Computed values

crystal; space group; system; functional; remark; result
Si3C; #164; in the Ge3C lattice; DFT (LDA); -; mean density of states in a window of roughly ±0.2 eV centred on EF 0.266 states/eV per atom
TiSiO4; #187; uniaxial strain ∥ [1-100]: +3%; DFT (LDA); without LO-TO splitting; ω_max(Γ) 1202 cm⁻¹